DFT results

compound, space group, system, method, remark, result
V4Ru4Ni5, I4/m, "(100) surface, 9.2 Å film", HSE06 hybrid DFT, doubtful: it includes the strain energy of another functional's geometry, surface energy 3.0 J/m2
Sr₃CaFe₄O₁₂, P4/mmm, "zinc-on-iron substitution, 1 out of 8", HISS, -, net spin moment of the cell 26 μB; largest spin moment on one atom 3.756 μB
Li2TlI2Cl, I-42m, -, DFT (PBEsol), doubtful: the cell and its end members may not have kept one structure, energy of mixing from Li2TlI3 and Li2TlCl3 in the P-4m2 structure 26.79 meV/atom
CuAsF₅, C2/c, "two-dimensional (2D) nanosheet, 1-layer-thick film", r²SCAN+D4, not the ground state, theoretical band gap 1.5 eV
PdAg₃, P6₃/mmc, "zinc-on-silver substitution, 1 out of 18", AM05, doubtful: it includes the strain energy of another functional's geometry, substitution energy -0.6 eV
Rb₂NaAs, P6₃/mmc, "tin-on-arsenic substitution, 1 out of 8", PET-OMat-S (machine-learned potential), -, substitution energy 1.3 eV
Sr₆TeS₄Se, C2/m, -, HSE06 hybrid DFT, -, density 4.008 g/cm³; mean distance to the nearest neighbour 3.013 Å; lattice constant a 7.596 Å; lattice constant b 13.14 Å; lattice constant c 7.592 Å; β of the conventional cell 109.8 °
Ta₄WCr (110) surface, P4/mmm, d_slab = 4.5 Å, HSE06 hybrid DFT, -, work function 4.7 eV